[r2SCAN+rVV10 shifted to the HSE06 gap] C12H8CoN4O2 (No. 14): absorption threshold for vertical transitions at α = 1 μm⁻¹ = 3.10 eV, calculated absorption onset energy minus bandgap = 0.13 eV, absorption threshold for vertical transitions at α = 10 μm⁻¹ = 3.42 eV, direct absorption coefficient at 589 nm = 0.00 per μm, η_max of an ideal 0.5 μm thick solar cell (direct transitions only) = 3.3 %
[r2SCAN+rVV10 shifted to the HSE06 gap] BiNaRb2Cl6 (No. 14): absorption threshold for vertical transitions at α = 1 μm⁻¹ = 4.97 eV, calculated absorption onset energy minus bandgap = 0.14 eV, absorption threshold for vertical transitions at α = 10 μm⁻¹ = 5.07 eV, direct absorption coefficient at 589 nm = 0.00 per μm, η_max of an ideal 0.5 μm thick solar cell (direct transitions only) = 0.0 %